Computed values

DFT-HSE06 run on C (Fd3̄m), substitutional platinum atom (PtC), -2 charge state, spin-1, near-C_3v symmetry (remark: the ground state is unsure) finished: N↑ − N↓ summed over all C atoms = 1.36 electrons, N↑ − N↓ summed over all Pt atoms = 0.64 electrons
RPBE//rev-vdW-DF2 run on Si₂H₆ on Si-terminated tetragonal WSi₂(112) with 8.0 preadsorbed Cl atoms per nm², in-plane cell area 1.24 nm² (remark: the same calculation in rev-vdW-DF2 missed its lab check on clean surfaces; the surface itself rearranges; the layer has a lower arrangement that the search missed; may include a further rebuilding of the surface) finished: adsorption energy, with more negative values meaning stronger binding = 0.24 eV, ΔE_ads relative to the clean surface (positive = weaker adsorption) = 0.04 eV